We ran optB88-vdW//rev-vdW-DF2 on the elementary step CH3NC(CH3)NC* + * → CH2NC(CH3)NC* + H* on Ni(111) (remark: not checked against measurements) and found that its reaction energy (each species adsorbed separately) is 0.13 eV.

When the gas-phase reaction Ge(dmamp)2 → Ge(dmamp) + dmamp (dmamp: 1-dimethylamino-2-methyl-2-propoxo) is calculated with PBE0-D3(BJ) (remark: not checked against measurements), the bond dissociation enthalpy at 298 K is 370.6 kJ/mol and the reaction entropy at 298 K and 1 bar is 228 J/(mol K).

We ran DFT-r2SCAN on a F interstitial defect (F_i) in cubic cobalt monosilicide (P2_13, cubic) (most favorable position, F surrounded by 2 Si and 2 Co atoms, with respect to F in gaseous F2) (remark: not checked against measurements) and found that its solution energy (without zero-point energy) is 2.86 eV and its solution energy (with zero-point energy) is 2.91 eV.

When the aqueous conversion of [Fe(NH2OH)3(H2O)3]³⁺ (octahedral, sextet, ligand bound by 3 O on N, protonated at amine N ×3) to [Fe(NH2OH)3(H2O)3]³⁺ (octahedral, doublet, ligand bound by 3 O on N, protonated at amine N ×3) (ligand, in any protonation state: hydroxylamine) is calculated with LC-ωPBE-D3(BJ)/SMD//B3LYP-D4 with no outer waters (remark: not checked against measurements), the standard Gibbs energy change at 25 °C is 58.0 kJ/mol.

We ran ωB97X-D3(BJ) on an intermediate in the formation of Rh(NH2NH)(PF3)2 and HCl from RhCl(PF3)2 and N2H4 by vapor-phase protonolysis (singlet, of the bonds that change in the reaction only the original H-N and the new Rh-N are present) and found that its entropy at 298 K and 1 bar relative to the separated reactants is -172.8 J/(mol K), its Cl-H distance (additional bond between the two reactants) is 2.00 Å, its Cl-H Mayer bond order (additional bond between the two reactants) is 0.26 and its total Hirshfeld charge on the first reactant's atoms is -0.32 e.

We ran DFT (LDA) on t-phase HfO2 (P42/nmc) with 6.25% Y (cation-site basis) and 1.56% compensating O vacancies (O-site basis) (fully relaxed, single Hf30Y2O63 SQS) (remark: the same calculation in r2SCAN+rVV10 missed its lab check; linear only in small fields; functionals disagree widely) and found that its mean static permittivity (at fixed strain) is 42.0, its lowest principal static permittivity (at fixed strain) is 21.6, its middle principal static permittivity (at fixed strain) is 48.6 and its highest principal static permittivity (at fixed strain) is 55.7.

When the band of the rock of CH3 bonded to Si (mixed with the antisymmetric Si-C stretch of CH3 bonded to Si; the 3rd highest in wavenumber of 3 such; 3 modes per cell) at the reacting site after the step Si-H* + SiMe3(NMe2) → Si-SiMe3* + HNMe2 on H-terminated Si(100)-(2×1) (one H per dimer atom) (cell covering 1.2 square nanometres) is calculated with DFT-PBEsol (remark: not checked against measurements; the product may have lower forms; rough, from few k-points), the infrared intensity (per cell, summed over both in-plane directions) is 13 km/mol.

We ran HSE06 on r2SCAN+rVV10 geometries on (Sc, F)-codoped Pbcn HfO2 with 12.5% of the cations replaced by Sc and 6.25% of the anions by F (fully relaxed, single Hf28Sc4O60F4 SQS) (remark: not checked against measurements) and found that its highest filled level relative to the polar Pca21 phase's (aligned at the anions) is -0.36 eV and its lowest empty level relative to the polar Pca21 phase's (aligned at the anions) is 0.04 eV.

When a hydroxyl's H at an O vacancy holding two H (charge +2) in Ga2O3 in the amorphous phase is calculated with HSE06 on r2SCAN geometries (remark: such values missed their lab check, which had only other elements; a learned potential made the glass), the size of the quadrupole coupling C_Q of ²H (mean over 4 sites) is 0.208 MHz, the size of the quadrupole coupling C_Q of ²H (lowest of 4 sites) is 0.157 MHz, the size of the quadrupole coupling C_Q of ²H (highest of 4 sites) is 0.249 MHz and the scatter (1σ) of the size of the quadrupole coupling C_Q of ²H (over 4 sites) is 0.040 MHz.

When the reaction Rh(CO)(PF3)(g) + e⁻ → Rh(CO)⁺(g) + PF3⁻(g) + e⁻ is calculated with B2GP-PLYP-D3(BJ)//ωB97X-D3(BJ) (remark: not checked against measurements), the thermochemical threshold energy at 0 K is 9.95 eV.

When an adatom of Y on free-standing monolayer 1T-SnS2 is calculated with rev-vdW-DF2 (remark: depends on the cell's size; not checked against measurements), the formation energy when neutral (from hcp Y) is -2.05 eV.

When the model's 2 Si atoms bonded to three Si and one O in the Si0.75Ge0.25 in a stack of Si0.75Ge0.25(001) channel strained to Si with HfO2/SiO2 as gate dielectric is calculated with PBEsol on HSE06 geometries (remark: atoms' shifts narrowly missed their lab check; one small model of the interface; the alloy is an ordered stand-in; the frozen core made Si's shifts 12% too large in test molecules), the mean initial-state Si 2p binding-energy shift (relative to the mean line inside the Si0.75Ge0.25) is 0.56 eV, the lowest initial-state Si 2p binding-energy shift (relative to the mean line inside the Si0.75Ge0.25) is 0.45 eV and the highest initial-state Si 2p binding-energy shift (relative to the mean line inside the Si0.75Ge0.25) is 0.67 eV.

We ran r2SCAN-D4//ωB97X-D3(BJ) on electron ionization of gaseous W(CO)4(N2) with neutral loss of W(CO)3(N2) to leave CO⁺ and 2 free electrons (remark: not checked against measurements) and found that its thermochemical threshold energy at 0 K is 15.88 eV.

We ran r2SCAN + Boltzmann transport with a constant mean free path on Au3Cd (Pm-3m) (r2SCAN structure) (remark: this method missed its lab check) and found that its ordinary weak-field Hall coefficient at 295 K (negative if electron-like) is -0.648 ×10⁻¹⁰ m³/C.

We ran transition-state theory on r2SCAN+rVV10 on the reaction HfCp(OMe)3 → Hf(C5H5)(OMe)2* + OMe* (HfCp(OMe)3 = (cyclopentadienyl)trimethoxohafnium) on bare Ru(0001) surface (1.01 nm² supercell, gas pressure 10 Pa) (remark: this method missed its lab check on sticking probabilities; the product can fall back, so it assumes a further step that takes 1 s; with estimated vibrations) and found that its log10 of the net rate per site in s⁻¹, ignoring competing reactions (150 °C) is -0.9, its log10 of the net rate per site in s⁻¹, ignoring competing reactions (250 °C) is -0.8, its log10 of the net rate per site in s⁻¹, ignoring competing reactions (350 °C) is -0.8 and its log10 of the net rate per site in s⁻¹, ignoring competing reactions (450 °C) is -0.7.

We ran a collision-limit estimate on CCSD(T)//PBE0-D3(BJ) on the gas-phase reaction HfF2Cl2 → HfF2Cl + Cl (remark: not checked against measurements) and found that its log10 of an upper bound on the high-pressure rate constant in s⁻¹ (200 °C) is -38.9, its log10 of an upper bound on the high-pressure rate constant in s⁻¹ (300 °C) is -29.2 and its log10 of an upper bound on the high-pressure rate constant in s⁻¹ (400 °C) is -22.4.

We ran a collision-limit estimate on ωB97M(2)//PBE0-D3(BJ) on the gas-phase reaction Si(OtBu)4 → Si(OtBu)3 + OtBu (remark: not checked against measurements) and found that its log10 of an upper bound on the high-pressure rate constant in s⁻¹ (200 °C) is -37.4, its log10 of an upper bound on the high-pressure rate constant in s⁻¹ (300 °C) is -27.0 and its log10 of an upper bound on the high-pressure rate constant in s⁻¹ (400 °C) is -19.8.

We ran r2SCAN molecular dynamics on the Ge PKA in cubic ordered Si0.5Ge0.5 (F-43m, cubic) ([-0.2 -1 -0.57] recoil in a 144-atom cell at 0 K, 4-fold Si coordination, launched 29° from the vector to a bonded neighbour, initial line of flight passing 1.2 Å from the Si atom 2.1 Å ahead) and found that its farthest excursion of the struck atom (after a recoil of 6.91 eV) is 1.50 Å, its farthest excursion of the struck atom (after a recoil of 8.29 eV) is 1.78 Å, its farthest excursion of the struck atom (after a recoil of 9.95 eV) is 2.08 Å, its farthest excursion of the struck atom (after a recoil of 11.9 eV) is 2.38 Å, its farthest excursion of the struck atom (after a recoil of 14.3 eV) is 2.78 Å and its farthest excursion of the struck atom (after a recoil of 17.2 eV) is 3.18 Å.

When an O vacancy holding one H (charge +1) in amorphous Ga-Zn oxide (Ga:Zn = 2:1) is calculated with DFT-r2SCAN (remark: not checked against measurements; a learned potential made the glass; without the cell's charged background, about 0.2 eV higher per unit of positive charge; with the core hole its sign may differ; some sites include a lasting rearrangement of the glass), the initial-state O 1s binding-energy shift (averaged over the O within 4 Å of the defect, relative to the same atoms without it, mean over 6 sites) is 0.05 eV, the initial-state O 1s binding-energy shift (averaged over the O within 4 Å of the defect, relative to the same atoms without it, lowest of 6 sites) is -0.19 eV and the initial-state O 1s binding-energy shift (averaged over the O within 4 Å of the defect, relative to the same atoms without it, highest of 6 sites) is 0.22 eV.

We ran r2SCAN-D4/SMD//B3LYP-D4 with no outer waters on the aqueous equilibrium [Cu(NH3)3]⁺ + NH3 ⇌ [Cu(NH3)4]⁺ (remark: the same calculation in ωB97M-V/SMD missed its lab check; the method's mean absolute error on like measurements is 8.8 log units) and found that its log10 of the binding constant at 25 °C is -1.1.

We ran DFT-HSE06 on a pair made of a Ge-on-In substitution and a F interstitial defect (Ge_In–F_i) in c-indium oxide (charge +1, spin 1/2, on the In site with 6 O at a mean 2.18 Å, about C1 symmetry, nucleus: In with 1 F at 2.14 Å and 6 O at 2.14 to 2.29 Å, 2.29 Å from the atom with the most spin) (remark: a lower, rearranged state exists; the isotropic part lacks core polarization) and found that its principal ¹¹⁵In hyperfine value (smallest in size) is -31.3 MHz, its principal ¹¹⁵In hyperfine value (middle in size) is -32.7 MHz and its principal ¹¹⁵In hyperfine value (largest in size) is -34.7 MHz.

We ran HSE06 on r2SCAN+rVV10 geometries on silicon substituting for gallium at the 180-degree domain wall on (21-30) in wurtzite GaN (IDB* with kinks 2.5 u.c. apart, migration step = shift of the existing kinks, q = +1, A_wall = 87 Å² per defect) (remark: not checked against measurements; uncorrected for its images' field, which can attract the wall) and found that its binding energy to the wall (positive if they attract) is 0.185 eV and its size of its energy difference between the two domains is 0.000 eV.

When an O interstitial defect (O_i) in tetragonal zirconium trialuminide (I4/mmm, tetragonal) (D0₂₃ structure) is calculated with PBEsol + defect scattering theory (remark: not checked against measurements), the residual resistivity in the dilute limit (averaged over directions) is 37.2 μΩ cm per at.%.

When an adsorbed Si atom on the mixed Si–Ti termination of C49-type TiSi2(001) (ideal bulk termination) is calculated with DFT-PBEsol (remark: the same calculation in r2SCAN missed its lab check on pure metals' adatoms; this ideal face wouldn't be stable in equilibrium), the migration barrier (along [100]) is 0.45 eV, the migration barrier counted from the lowest metastable state on its path (along [100]) is 0.01 eV, the migration barrier (across [100]) is 1.64 eV and the migration barrier counted from the lowest metastable state on its path (across [100]) is 1.20 eV.